Computed values

* Mo(110) (clean surface), Mo atom (in Cl3Mo; bonded to 3 Cl, and to 3 Mo of the surface) of the adsorbed product of the step MoCl4* → MoCl3* + Cl* (earlier: MoCl5 dissociates at its bond to Cl), coverage 0.89 per nm²: r2SCAN on r2SCAN+rVV10 geometries (remark: the product may have lower forms) Bader charge of Mo (ground state) 0.60 e, Bader charge of Mo (with the core hole, counting its charge) 0.27 e, adsorbate's gain of Bader electrons with the core hole (which overstates the charge transfer) 1.24